{"compound": "Sc6IrAg5(010)", "space_group": "Cmmm", "system": "film 7.1 angstroms in thickness", "method": "r2SCAN+D3(BJ)+SOC", "remark": "doubtful: it includes the strain energy of another functional's geometry", "surface energy [J/m²]": 1.49}
{"compound": "In2AlN3", "space_group": "P-3m1", "system": "(11-20) surface, 9.4 Å film", "method": "r2SCAN+D4", "surface energy [J/m²]": 2.01}
{"compound": "Au3Cu2(001)", "space_group": "C2/m", "system": "film 4.5 angstroms in thickness", "method": "DFT-r2SCAN", "surface energy [J/m²]": 1.25, "measured": "Cu0.4Au0.6 (alloy): mean surface energy = 0.91 J/m² (1123 K)"}
{"compound": "K2PbSSe(010)", "space_group": "P21/m", "system": "film 10.8 angstroms in thickness", "method": "DFT-HSE06", "surface energy [J/m²]": 0.21}